Simulation summary

clean TiN (100) facet, inhibitor layer of tris(dimethylamino)(methyl)silane (bound by SiMe(NMe2)3 → SiC7H20N3* + ½ H2), 1.78 nm² supercell
functional: r²SCAN+rVV10
remark: this method missed its lab check on layers' densities and losses; its electronic state is in doubt; this layer may not form
reaction energy per molecule for raising the grafting density from 0 to 0.6 nm⁻²: -0.92 eV

bare Ir(111), reaction Ru(tmm)(CO)3 → C7H5O3Ru* + H* (by C-H scission; Ru(tmm)(CO)3 = tricarbonyl(trimethylenemethane)ruthenium) at a full inhibitor layer of aniline (bound by aniline → aniline*; 1.3 per nm²), 1.59 nm² cell, gas at 10 Pa
functional: transition-state theory on optB88-vdW//r²SCAN+rVV10
remark: not checked against measurements; other bonds change too; with estimated vibrations
log10 of the site-normalised net rate (s⁻¹) at 150 °C, parallel reactions not considered: 4.2
log10 of the site-normalised net rate (s⁻¹) at 250 °C, parallel reactions not considered: 4.2
log10 of the site-normalised net rate (s⁻¹) at 350 °C, parallel reactions not considered: 4.1